an O vacancy with added 2 H near the interface of amorphous Al2O3 on bixbyite In2O3(001), 2.4 Å into the bixbyite In2O3 from interface 1
functional: r2SCAN
remark: one site in one model; the passivant doesn't stay bonded at the defect; its depth differs with its charge; this method missed its lab check
O-H bond length, charge state +4: 0.970 Å
O-H stretch harmonic vibrational frequency in the +4 charge state: 3643 1/cm
anharmonic O–H stretch-mode frequency at charge state +4: 3452 1/cm
O-D stretch frequency in the harmonic approximation, charge state +4: 2652 1/cm
anharmonic ν(O-D), q = +4: 2550 1/cm

surface reaction HCOOH_ads → CHOH_ads + O_ads on single-crystal Cu(111)
functional: RPBE//rev-vdW-DF2
apparent activation barrier, referenced to the gas-phase reactant: 2.33 eV

Si(111), with one H on each top Si atom, etch step (*Si)GeCl3 + H(g) → *Si• + GeHCl3(g) (H• breaking the last Ge-Si back bond, from the Ge side), 1.15 nm² cell
functional: RPBE//r2SCAN+rVV10
remark: not checked against measurements; its electronic state is in doubt
reaction energy before product desorption, relative to the separated reactants: -1.00 eV
energy change on desorption of the gaseous product: -0.22 eV

bare C54 TiSi<sub>2</sub>(001) surface, reaction HfCp2Me2 → Hf(C5H5)Me2* + C5H5* (HfCp2Me2 = bis(cyclopentadienyl)dimethylhafnium), 1.57 nm² supercell, gas pressure 10 Pa
functional: transition-state theory on rev-vdW-DF2//r2SCAN+rVV10
remark: this method missed its lab check on sticking probabilities; a lower, reacted state exists; other bonds change too; the saddle may be that of another motion; the slab has a lower form
k<sub>B</sub> T² d ln k/dT for the reaction from the adsorbed state at 250 °C: 0.24 eV
lg(k/s⁻¹) for the reaction starting from the adsorbed state, 250 °C: 8.5
log10(k<sub>rev</sub>/s⁻¹) at 250 °C: -1.1
log10 of the site-normalized forward reaction rate in s⁻¹ at 250 °C, treating the reaction as irreversible: 4.1